{"compound": "YC3N5", "space_group": "Pmmn, #59", "method": "r2SCAN+rVV10", "heat of formation [eV atom⁻¹]": -0.39}